First-principles data

At the ωB97M-V/SMD//B3LYP-D4 level, the H2PO4⁻-assisted reaction SiF3-OSi(OH)3 + H2O (aq, Si-O cleavage, SiO2 cluster model) (3 further explicit waters, etchant at 1 mol/L, associative path) (remark: this method missed its lab check; the vibrations don't confirm a saddle) shows an E_el(TS1, Si-O formation) − E_el(separated reactants) of -56.0 kJ/mol.
At the ωB97M-V/SMD//B3LYP-D4 level, Si-H oxidation of SiH2F-H by H2O2(aq) (3 further explicit waters, etchant at 1 mol/L, multistep oxidation) (remark: this method missed its lab check; no saddle was found, so a constrained structure stands in for it) shows an E_el(TS1, Si-O formation) − E_el(separated reactants) of -19.7 kJ/mol.
At the ωB97M-V/SMD//B3LYP-D4 level, Ge–H bond cleavage in the germanium cluster model Ge(GeH3)F2-H by HF2⁻ in aqueous solution (3 further explicit waters, etchant at 1 mol/L, associative path) (remark: this method missed its lab check; no saddle was found, so a constrained structure stands in for it) shows an E_el(TS1, Ge-F formation) − E_el(separated reactants) of -23.5 kJ/mol.
According to ωB97M-V/SMD//B3LYP-D4, OH⁻-mediated Ge–Si bond breaking with N(CH3)4⁺ participation in the SiGe model compound GeH2(SiH3)-SiH3 in water (3 further explicit waters, etchant at 1 mol/L, its parts already together, direct path with no adduct) (remark: this method missed its lab check; no saddle was found, so a constrained structure stands in for it) has an electronic energy of the first transition state relative to the separated reactants (Ge-O forms, Ge-Si breaks and H transfer) of 54.3 kJ/mol.
At the ωB97M-V/SMD//B3LYP-D4 level, the aqueous cleavage of the Si-N bond of SiF3-N(SiH3)2 (a cluster model of silicon nitride) by water (helped by NH3) (3 further explicit waters, etchant at 1 mol/L, associative path) (remark: this method missed its lab check; no saddle was found, so a constrained structure stands in for it) shows an E_el(TS1, Si-O formation) − E_el(separated reactants) of -25.1 kJ/mol.
According to ωB97M-V/SMD//B3LYP-D4, the cleavage of the Ge–O bond in GeH3-OH by aqueous HF2⁻ (3 further explicit waters, etchant at 1 mol/L, associative path) (remark: this method missed its lab check; no saddle was found, so a constrained structure stands in for it) has an electronic energy of TS1 (Ge–F bond formation and H transfer) relative to the separated reactants of 10.6 kJ/mol and a ΔE(TS2, Ge–O cleavage) relative to separated reactants of -23.0 kJ/mol.
At the ωB97M-V/SMD//B3LYP-D4 level, the SiF2-Si + HO2⁻ reaction (aqueous Si-Si oxidation, Si(100) modeled as an edge of the H-terminated Si10 cage) (3 further explicit waters, etchant at 1 mol/L, multistep oxidation) (remark: this method missed its lab check; no saddle was found, so a constrained structure stands in for it) shows an E_el(TS1, Si-O formation) − E_el(separated reactants) of -36.5 kJ/mol.
According to ωB97M-V/SMD//B3LYP-D4, the reaction of F⁻ with the SiGe oxide cluster model SiF3-OGe(OH)3 that breaks the Si–O bond in aqueous solution (3 further explicit waters, etchant at 1 mol/L, associative path) (remark: this method missed its lab check; no saddle was found, so a constrained structure stands in for it) has an E_el(TS1, Si-F formation) − E_el(separated reactants) of -58.7 kJ/mol.
According to ωB97M-V/SMD//B3LYP-D4, the attack of aqueous OH⁻, accompanied by N(CH3)4⁺, that breaks the Ge–Ge bond of the Ge cluster model GeH2(GeH3)-GeH3 (3 further explicit waters, etchant at 1 mol/L, its parts already together, direct path with no adduct) (remark: this method missed its lab check; no saddle was found, so a constrained structure stands in for it) has an electronic energy of the first transition state relative to the separated reactants (Ge-O forms, Ge-Ge breaks and H transfer) of 27.7 kJ/mol.
According to ωB97M-V/SMD//B3LYP-D4, Ge–Ge bond cleavage in GeH2(GeH3)-GeH3 (Ge cluster model) by H2O, assisted by NH3, in aqueous solution (3 further explicit waters, etchant at 1 mol/L, direct path with no adduct) (remark: this method missed its lab check; no saddle was found, so a constrained structure stands in for it) has an electronic energy of the first transition state relative to the separated reactants (Ge-O forms, Ge-Ge breaks and H transfer) of 70.9 kJ/mol.
According to ωB97M-V/SMD//B3LYP-D4, the aqueous cleavage of the Si-Cl bond of Si(SiH3)3-Cl (a cluster model of silicon after a halogen's etch) by F⁻ (2 further explicit waters, etchant at 1 mol/L, associative path) (remark: this method missed its lab check; no saddle was found, so a constrained structure stands in for it) has an E_el(TS1, Si-F formation) − E_el(separated reactants) of -29.5 kJ/mol and a ΔE(TS2, Si–Cl cleavage) relative to separated reactants of -46.9 kJ/mol.
At the ωB97M-V/SMD//B3LYP-D4 level, aq. HO2⁻ oxidation of In(OH)2(H2O)-AsH2 (In-As bond, cluster model for InAs) (3 further explicit waters, etchant at 1 mol/L, multistep oxidation) (remark: this method missed its lab check; probably too high, as this functional overestimates saddles with a long O-O bond; includes the metal's uptake of water; the metal may hold too few waters) shows an electronic energy of the first transition state relative to the separated reactants (As-O forms and O-O breaks) of 23.4 kJ/mol.
At the ωB97M-V/SMD//B3LYP-D4 level, the aqueous cleavage of the Ga-O bond of Ga(OH)2(H2O)-OZn(OH)(H2O)2 (a cluster model of an oxide of In, Ga, Zn or Sn, such as IGZO or ITO) by oxalic acid (3 further explicit waters, etchant at 1 mol/L, a path on which the metal first binds the new group) (remark: this method missed its lab check; the vibrations don't confirm a saddle; includes the metal's uptake of water; the metal may hold too few waters; forms with a further bridge, which can be much lower, were left out) shows an E_el(TS1, Ga-O formation) − E_el(separated reactants) of -102.0 kJ/mol.
According to ωB97M-V/SMD//B3LYP-D4, the bond-cleaving attack of HF, accompanied by H3PO4, on the Si–N bond of the Si3N4 cluster model Si(NH2)3-NHSiH3 in water (3 further explicit waters, etchant at 1 mol/L, its parts already together, associative path) (remark: this method missed its lab check; the vibrations don't confirm a saddle) has an E_el(TS1, Si-F formation) − E_el(separated reactants) of -75.7 kJ/mol.
According to ωB97M-V/SMD//B3LYP-D4, the wet-etch reaction in which aqueous OH⁻ breaks the Ge-Ge bond of germanium modeled as a GeH2F-GeH3 cluster (3 further explicit waters, etchant at 1 mol/L, associative path) (remark: this method missed its lab check; no saddle was found, so a constrained structure stands in for it) has an E_el(TS1, Ge-O formation) − E_el(separated reactants) of -19.8 kJ/mol and an electronic energy change from the separated reactants to the second transition state, in which the Ge–Ge bond is cleaved of -3.9 kJ/mol.
At the ωB97M-V/SMD//B3LYP-D4 level, the Si–Br bond-breaking reaction of SiH3-Br with water in the aqueous phase (3 further explicit waters, in pure water, associative path) (remark: this method missed its lab check; no saddle was found, so a constrained structure stands in for it) shows an E_el(TS1, Si-O formation) − E_el(separated reactants) of -12.7 kJ/mol.
According to ωB97M-V/SMD//B3LYP-D4, the aqueous cleavage of the Si-O bond of SiH-O at a corner of the cage Si4O6, whose other corners bear H (a cluster model of hydrogen silsesquioxane) by OH⁻ (3 further explicit waters, etchant at 1 mol/L, associative path) (remark: this method missed its lab check; no saddle was found, so a constrained structure stands in for it) has an E_el(TS1, Si-O formation) − E_el(separated reactants) of -21.5 kJ/mol.
According to ωB97M-V/SMD//B3LYP-D4, attack by H3PO4(aq) on the SiON model cluster Si(NHSiH3)(OSiH3)(OH)-OSiH3 with rupture of the Si–O bond (3 further explicit waters, etchant at 1 mol/L, associative path) (remark: this method missed its lab check; no saddle was found, so a constrained structure stands in for it) has an E_el(TS1, Si-O formation) − E_el(separated reactants) of -17.4 kJ/mol.
According to ωB97M-V/SMD//B3LYP-D4, the wet-etch reaction in which aqueous OH⁻ breaks the Ge-Ge bond of germanium modeled as a GeF3-GeH3 cluster (3 further explicit waters, etchant at 1 mol/L, associative path) (remark: this method missed its lab check; no saddle was found, so a constrained structure stands in for it) has an electronic energy of TS1 (Ge–O bond formation and H transfer) relative to the separated reactants of -24.6 kJ/mol.
According to ωB97M-V/SMD//B3LYP-D4, the aqueous oxidation of the Si-Si bond of Si(SiH3)2F-SiH3 (a cluster model of silicon) by HO2⁻ (3 further explicit waters, etchant at 1 mol/L, multistep oxidation) (remark: this method missed its lab check; no saddle was found, so a constrained structure stands in for it) has an E_el(TS1, Si-O formation) − E_el(separated reactants) of -36.5 kJ/mol.
At the ωB97M-V/SMD//B3LYP-D4 level, the cleavage of the Ge-O bond in the Ge model cluster GeH(GeH3)2-OH by aqueous H3PO4 (3 further explicit waters, etchant at 1 mol/L, associative path) (remark: this method missed its lab check; no saddle was found, so a constrained structure stands in for it) shows an E_el(TS1, Ge-O formation) − E_el(separated reactants) of -9.0 kJ/mol and a ΔE(TS2, Ge–O cleavage) relative to separated reactants of -41.4 kJ/mol.
At the ωB97M-V/SMD//B3LYP-D4 level, the aqueous cleavage of the Si-O bond of Si(OSiH3)3-OSiH3 (a cluster model of SiO2) by acid hydrolysis with H3O⁺ (3 further explicit waters, etchant at 1 mol/L, associative path) (remark: this method missed its lab check; the vibrations don't confirm a saddle; probably too high, as the hydronium must stay beside the bond) shows an E_el(TS1, Si-O formation) − E_el(separated reactants) of 16.5 kJ/mol.
According to ωB97M-V/SMD//B3LYP-D4, aqueous-phase oxidation of the germanium–hydrogen bond of GeH(GeH3)F-H, a cluster representing germanium, by peroxyacetic acid (3 further explicit waters, etchant at 1 mol/L, multistep oxidation) (remark: this method missed its lab check; no saddle was found, so a constrained structure stands in for it) has an E_el(TS1, Ge-O formation) − E_el(separated reactants) of -22.3 kJ/mol.
At the ωB97M-V/SMD//B3LYP-D4 level, the aqueous cleavage of the Ge-Ge bond of GeH3-GeH3 (a cluster model of germanium) by HF2⁻ (3 further explicit waters, etchant at 1 mol/L, direct path with no adduct) (remark: this method missed its lab check; no saddle was found, so a constrained structure stands in for it) shows an electronic energy of the first transition state relative to the separated reactants (Ge-F forms and Ge-Ge breaks) of 100.6 kJ/mol.